Simulation summary

Task: estimate the HSE06 on r2SCAN geometries result for a Ga atom (bonded to 4 O; 3.62 Å from the defect) at an O vacancy holding one H (charge +1; as H on metal; the missing O was bonded to 2 Ga and 1 Zn; nearest metals Ga at 1.6 Å, Zn at 2.3 Å, Ga at 2.8 Å, Ga at 2.8 Å and Ga at 3.2 Å) in amorphous Ga-Zn oxide (Ga:Zn = 5:1) (remark: such values missed their lab check; a learned potential made the glass).
Answer: quadrupole interaction constant C_Q of the ⁷¹Ga nucleus 27.2 MHz

Q: What does HSE06 on r2SCAN geometries give for MgZnO2, Pmc2₁ phase, with 6.25% of Mg replaced by Ce (1.3 × 10^21 cm^-3) (ordered alloy, periodic array of neutral dopants, at the undoped r2SCAN lattice, no spin-orbit coupling) (remark: not checked against measurements)?
A: The EF − E_CBM is 1.127 eV.

Q: What does HSE06 (partly with r2SCAN force constants) + T-matrix and Boltzmann transport give for Ba on the C site in 4H-SiC (4H polytype, hexagonal (h) C site, charge +2, 2 unpaired electrons, no free-carrier scattering, 1e20 defects/cm³, averaged over directions) (remark: the same calculation in r2SCAN missed its lab check on dopants that give free carriers; the defect's scattering is probably a little low; leaves out scattering by the defect's spin or reorientation; from a small supercell, whose images affect the defect strongly)?
A: The lattice thermal conductivity κL at 300 K including only the force-constant perturbation of the defect is 207 W/(m K).

Q: What does DD-PBE0 on HSE06 geometries give for a defect pair of Cl on the O site and Ta on the Zr site in m-ZrO2 (charge +1, spin 1/2, on the O site with 3 Zr at a mean 2.09 Å, about C1 symmetry, nucleus: O with 1 Ta at 2.09 Å and 3 Zr at 2.17 to 2.26 Å, 2.09 Å from the atom with the most spin)?
A: The isotropic hyperfine interaction with the oxygen-17 nucleus is -1.72 MHz, the axial component of the ¹⁷O hyperfine tensor, (A∥ − A_iso)/2 is -3.58 MHz, the oxygen-17 quadrupole coupling constant (QCC) is 1.07 MHz and the net unpaired spin inside the atomic Voronoi polyhedron is 0.031 electrons.

Q: What does r2SCAN give for lithium interstitial in amorphous Ta50C25N25 (relaxed from the largest voids, mean over sites) (remark: not checked against measurements; a learned potential made the glass; the glass settled further at some sites)?
A: The insertion energy relative to bulk Li is -0.53 eV.

Task: estimate the HSE06 + one-dimensional multiphonon theory result for a Zr vacancy in zircon-type ZrSiO4 (net spin 2 μB at charge +2 and 1 μB at charge +1) (remark: the carrier changes its orbital on the way; a real capture probably passes through an excited state; from an extrapolated curve; depends on where the coupling is taken; such values missed their lab check badly, and real capture can be far faster).
Answer: direct nonradiative multiphonon hole capture cross section at T = 300 K, initial charge state +1 1.2e-18 cm², direct nonradiative multiphonon hole capture cross section at T = 150 K, initial charge state +1 8.9e-20 cm², direct nonradiative multiphonon hole capture cross section at T = 450 K, initial charge state +1 3.8e-18 cm², hole capture coefficient Cp at 300 K by direct multiphonon capture, initial charge state +1 6.9e-12 cm³/s and Ea of the hole-capture cross-section σp(T) around 300 K (initial charge state q = +1) 0.08 eV

Task: estimate the B3LYP-D4/C-PCM result for the first transition state in the aqueous cleavage of the Si-O bond of Si(OH)3-OSn(OH)3 (a cluster model of a silicate of Sn) by OH⁻ (3 further explicit waters, etchant at 1 mol/L, associative path; at this point: Si-O forms and H transfer).
Answer: d(Si–O) for the bond to the leaving group 1.727 Å, abs(ν_imag) 554 1/cm, r(Si–O, forming) 1.896 Å and attack angle relative to the bond to the leaving group 83 deg

Q: What does HSE06 give for O_i near the a-SiO2/a-InGaZnO4 interface (3.7 Å into the amorphous InGaZnO4 from interface 1, bonded to 1 O at charge +2, bonded to 2 Ga + 1 In at charge -2) (remark: one site in one model; the glass itself may hold the carrier; includes a wider rearrangement of the stack; the defect moves or rebonds away from this site; not converged with the cell's size; its depth differs with its charge; this method missed its lab check; includes rebonding)?
A: The ΔQ = (Σ mi ΔR_i²)^½ between charge states +2 and 0 is 31.3 amu^½ Å.

Q: What does r2SCAN give for an In atom (neighbours O at 2.10, 2.12, 2.14, 2.22, 2.24 and 2.32 Å; nearest metal In at 3.07 Å; 2.73 Å from the defect) at interstitial H (charge +1; as a hydroxyl; nearest metals Zn at 2.4 Å, Ga at 2.4 Å, In at 2.6 Å, In at 2.6 Å and In at 2.7 Å) in a-InGaZnO (In:Ga:Zn = 1:2:1) (remark: not checked against measurements; a learned potential made the glass; without the cell's charged background, about 0.2 eV higher per unit of positive charge; with the core hole its sign may differ)?
A: The initial-state In 1s core-level shift (CLS) from the mean In binding energy in the defect-free film is 0.15 eV and the initial-state In 1s core-level binding energy shift relative to the same atom in the defect-free structure is 0.46 eV.

Task: estimate the rev-vdW-DF2//r2SCAN+rVV10 result for the reaction F* + SiF3* → SiF4 (ligand's removal by a reducing agent's fragment; following SiF4 → SiF3* + F*; the grafted Si is bonded to one Pt of the surface) on bare Pt(111) (1.07 nm² cell) (remark: not checked against measurements; its electronic state is in doubt).
Answer: reaction energy including product desorption -0.86 eV and pre-desorption reaction energy (to adsorbed products) 0.01 eV

Q: What does r2SCAN+rVV10 give for a single Co adatom on Cu(111) with Au in a quarter of its top layer (remark: the added element's arrangement is assumed)?
A: The distance to the closest Cu atom at the transition state for the easiest surface hop is 2.28 Å, the adatom z coordinate at the saddle point of the easiest hop, with the clean surface's topmost atom at z = 0 is 1.75 Å, the Bader partial charge at the lowest-barrier hop's transition state is 0.33 e and the absolute Hirshfeld spin moment of the adatom at the saddle point of the easiest hop is 2.13 μB.

Q: What does rev-vdW-DF2//r2SCAN+rVV10 give for the etch step *Ga + *NH2 + HF(g) + NH3(g) → *Ga-F + NH3(g) + NH3(g) (HF turning NH2 into NH3, with NH3 as the proton's relay) on GaN(10-10) with all top-layer Ga and N atoms singly terminated by NH2 and H, respectively (0.99 nm² cell) (remark: not checked against measurements; a barrierless path may exist; a higher saddle may lie on the way; the saddle covers only a later part of the step; the saddle covers only part of the step)?
A: The reverse barrier from an intermediate is 0.13 eV.

Q: What does r2SCAN+rVV10 give for the reaction O-Mg(C5H5)* + H2O2 → O-Mg(OOH)* + CpH (co-reactant's ligand exchange; following O-H* + MgCp2 → O-Mg(C5H5)* + CpH; the grafted Mg is bonded to one O and one OH of the surface) on α-cristobalite SiO2(101) with 4.9 single silanols per nm² (1.63 nm² cell)?
A: The vacuum-referenced highest occupied level of the unreacted slab is -5.92 eV, the lowest unoccupied energy level of the starting slab with respect to vacuum is -1.74 eV, the transition-state shift in the cell's outward dipole with respect to the surface before the reaction step is 0.28 e Å and the net charge on the reacting Mg atom from Hirshfeld population analysis of the transition state is 0.48 e.

Q: What does r2SCAN-D4//ωB97X-D3(BJ) give for the reactant complex of the gas-phase abstraction Nb((CH3)3CN)(N(CH3)2)3 + CH3 → Nb((CH3)3CN)(CH3NCH2)(N(CH3)2)2 + CH4 (doublet) (remark: not checked against measurements)?
A: The ΔH(298 K) relative to separated reactants is -7.5 kJ/mol.

Task: estimate the r2SCAN+rVV10 result for a free-standing (101) film of 8 cation layers cut from polar orthorhombic (Pca21) Hf0.5Zr0.5O2 (polar axis c, Hf and Zr in alternate planes, with 3 HCl taken up on each face per 37 Å² cell) (remark: not checked against measurements; it may have no barrier to the lower form; only metastable).
Answer: interlayer relaxation between cation layers 1 and 2 relative to the bulk (numbered from the positive polar surface) 3.0 %, interlayer relaxation between cation layers 2 and 3 relative to the bulk (numbered from the positive polar surface) 16.6 %, interlayer relaxation between cation layers 3 and 4 relative to the bulk (numbered from the positive polar surface) -7.5 %, interlayer relaxation between cation layers 4 and 5 relative to the bulk (numbered from the positive polar surface) 2.6 %, interlayer relaxation between cation layers 5 and 6 relative to the bulk (numbered from the positive polar surface) 0.9 % and interlayer relaxation between cation layers 6 and 7 relative to the bulk (numbered from the positive polar surface) 1.1 %

Q: What does r2SCAN give for an O atom (neighbours In at 2.05 Å (which has 6 O), In at 2.19 Å (5 O), In at 2.21 Å (6 O); 3.93 Å from the defect) at an O vacancy holding one H (charge -1; as H on metal; the missing O was bonded to 1 In and 2 Ga; nearest metals Ga at 1.7 Å, Ga at 1.9 Å, In at 2.2 Å, In at 3.2 Å and Ga at 3.5 Å) in non-crystalline In-Ga oxide of metal composition In:Ga = 1:2 (remark: not checked against measurements; a learned potential made the glass; the structure isn't a minimum in HSE06; metals trap two of the electrons, and in HSE06 such forms are almost never as stable as charge +1; without the cell's charged background, about 0.2 eV higher per unit of positive charge; with the core hole its sign may differ)?
A: The initial-state O 1s core-level shift (CLS) from the mean O binding energy in the defect-free film is -0.66 eV and the initial-state O 1s core-level binding energy shift relative to the same atom in the defect-free structure is -0.67 eV.

Q: What does ωB97X-D3(BJ) give for the gas-phase oxidative addition Pt(acac)2 + CH3CH2I → Pt(C2H5)(acac)2I (acac: acetylacetonate)?
A: The molar reaction entropy ΔrS at T = 298 K and p = 1 bar is -174.9 J/(mol K) and the ΔZPVE from reactants to products is 3.4 kJ/mol.

Task: estimate the binary-encounter-Bethe (BEB) theory on G0W0 levels//ωB97X-D3(BJ) result for gaseous Si(NCO)4 (name: tetrakis(isocyanato)silane) (remark: not checked against measurements).
Answer: Maxwellian EII rate coefficient at kT_e = 2 eV 1.7e-16 m³/s, Maxwellian EII rate coefficient at kT_e = 3 eV 1.9e-15 m³/s, Maxwellian EII rate coefficient at kT_e = 5 eV 1.6e-14 m³/s and Maxwellian EII rate coefficient at kT_e = 10 eV 1e-13 m³/s

Task: estimate the PBEsol result for a lone Al adatom on W(110) with 0.5 ML of O preadsorbed at threefold hollows in a (2×1) pattern (including any reaction with the surface) (remark: the same calculation in r2SCAN+rVV10 missed its lab check; it reacts with the surface, and a lower structure may well be missing).
Answer: −E_ads, relative to the free atom (positive for stable adsorption) 3.41 eV

Task: estimate the optB86b-vdW result for the SnS2(1L)/In2Te3(1L) stack (polar In2Te3, α-In2Se3 prototype) (2×2 on √3×√3 cells, rotated by 30°, the polar layer strained to fit, the polar layer's dipole away from SnS2, which lies on its sixfold side) (remark: not checked against measurements; rough, as the gap is nearly or fully closed).
Answer: E_VBM − E_vac (top side) -5.529 eV and E_CBM w.r.t. the vacuum above the top surface -5.450 eV

Task: estimate the r2SCAN+rVV10 result for HfO2 in the polar orthorhombic Pca2_1 structure with N substituted on 3.12% and F on 3.12% of the anion sites (stress-free, Hf32O60N2F2 cell, uniform polarization reversal with oxygen crossing the cation planes, through Pbcm).
Answer: transition-state cell volume normalised by the number of cation sites 32.58 Å^3 and computed energy band gap (at the transition state) 4.32 eV

Task: estimate the optB88-vdW//rev-vdW-DF2 result for Al(CH3)2 adsorbed on Al/Ni-terminated NiAl(110) precovered with 3.0 (EtCp) per nm² (1.64 nm² cell) (remark: the same calculation in rev-vdW-DF2 missed its lab check on clean surfaces; the clean surface's cell may differ in width).
Answer: adsorption energy penalty vs. the clean surface (positive = weaker binding) 0.72 eV

Task: estimate the LAK on r2SCAN geometries result for an In atom (bonded to 5 O; 3.44 Å from the defect) at interstitial H (charge -1; as H on metal; nearest metals Ga at 1.6 Å, Zn at 1.9 Å, Zn at 3.1 Å, In at 3.2 Å and In at 3.3 Å) in a-InGaZnO (In:Ga:Zn = 2:1:3) (remark: such values missed their lab check, which had only other elements; a learned potential made the glass; usually not the lowest form at this charge; includes a lasting rearrangement of the glass).
Answer: C_Q (e²qQ/h) of ¹¹⁵In 167 MHz

Task: estimate the DLPNO-CCSD(T)/CBS//B3LYP-D4 plus ωB97M-V/SMD solvation result for the aqueous oxidation of the Si-H bond of SiH2(SiH3)-H (a cluster model of silicon) by H2O2 with NH3 (3 further explicit waters, etchant at 1 mol/L, its parts already together, multistep oxidation) (remark: this method missed its lab check; the change with temperature is unreliable).
Answer: log10 of the reaction rate per bond in 1/s from the Eyring equation at 80 °C with the preassociated etchant complex at 1 M -4.0

Task: estimate the binary-encounter-Bethe (BEB) theory on G0W0 levels//ωB97X-D3(BJ) result for gaseous GeH(vinyl) (name: hydrido(vinyl)germanium) (remark: not checked against measurements).
Answer: total ionisation cross section σ_ion for 10 eV electrons 0.290 Å², total ionisation cross section σ_ion for 12 eV electrons 1.11 Å², total ionisation cross section σ_ion for 15 eV electrons 2.54 Å², total ionisation cross section σ_ion for 20 eV electrons 4.81 Å², total ionisation cross section σ_ion for 30 eV electrons 7.77 Å² and total ionisation cross section σ_ion for 50 eV electrons 9.65 Å²

Q: What does r2SCAN+rVV10 give for a shorted capacitor of polar (Pca21) Hf0.5Zr0.5O2 (001) between Mo(110) electrodes (8 cation planes thick, ordered alloy, bcc Mo strained to fit the film, abrupt single-domain model, polarization counted from cubic fluorite, polarized from bottom to top, with one added O atom between cation planes 1 and 2 from the bottom, one per 79 Å², neutral cell, planes counted from the interface that the polarization points away from) (remark: not checked against measurements; the defect may be spread over several sites)?
A: The defect-induced band-edge shift in cation plane 7 (referenced to EF) is 0.13 eV and the defect-induced band-edge shift in cation plane 8 (referenced to EF) is 0.02 eV.

Task: estimate the RPBE//rev-vdW-DF2 result for the reaction Ir(CH2CHCH2)3* + O* → Ir(CH2CHCH2)2* + CH2CH(CH2)O* on Ir(211) precovered with 7.7 O per nm² (1.82 nm² cell) (remark: the barrier may be too low, as DFT didn't follow the whole path; DFT didn't follow the whole path).
Answer: activation energy Ea (reference: reactants adsorbed separately) 4.31 eV

Q: What does optB88-vdW//rev-vdW-DF2 give for the reaction SiH4* → SiH3* + H* on Si-terminated NiSi2(111) precovered with 15.6 Ni per nm² (1.15 nm² cell) (remark: the same calculation in rev-vdW-DF2 missed its lab check on clean surfaces' barriers; it binds differently on the clean surface)?
A: The ΔEa,app (covered − clean), with gas-phase reference states is -1.88 eV.

Q: What does ωB97M-V/SMD//B3LYP-D4 give for Si–Si bond scission by OH⁻ in water for the silicon model cluster Si(OH)3–SiH2F (3 further explicit waters, etchant at 1 mol/L, associative path) (remark: this method missed its lab check)?
A: The G_rel of the product complex (25 °C, reference: infinitely separated reactants) is -140.1 kJ/mol.

Q: What does r2SCAN ΔSCF give for a defect pair of Ge on the La site and Hf on the La site in hexagonal La2O3 (charge +2, atom: Hf with 6 O at 2.09 to 2.17 Å, part of the defect) (remark: such values missed their lab check, which had only other elements; the frozen core may make Hf's shifts 10 to 20% too large)?
A: The ΔEB(Hf 4f) relative to Hf_La (q = +1) is 0.14 eV, the initial-state contribution to the Hf 4f core-level shift relative to substitutional Hf on the La site in charge state +1 is 0.12 eV and the core-hole screening contribution to the Hf 4f binding-energy shift with respect to substitutional Hf_La with charge +1 is 0.02 eV.

Q: What does ωB97M-V/SMD//B3LYP-D4 give for Si-N bond breaking by HF(aq) in SiCN modeled as a Si(OH)3-N(CH3)SiH3 cluster (3 further explicit waters, etchant at 1 mol/L, associative path) (remark: this method missed its lab check; the change with temperature is unreliable; ωB97M-V's Si-N barriers are far below those from measured etch rates)?
A: The maximum Gibbs energy rise from the reactants or any minimum to a later transition state at 80 °C is 47.1 kJ/mol and the per-bond log10 TST rate (rate in s⁻¹) for 1 M etchant at T = 80 °C is 5.9.

Task: estimate the TASK result for an As vacancy near the interface of HfO2 on In-terminated InAs(001) (1.9 Å into the InAs from interface 1, the upper cation-terminated (001) face of InAs against HfO2, at a site bonded to 4 In) (remark: one site in one model; includes a wider rearrangement of the stack; not converged with the cell's size; the same calculation in HSE06 missed its lab check).
Answer: U_eff (q = 0) -0.23 eV, U_eff (q = -1) 0.57 eV, U_eff (q = -2) -0.16 eV and U_eff (q = -3) 1.15 eV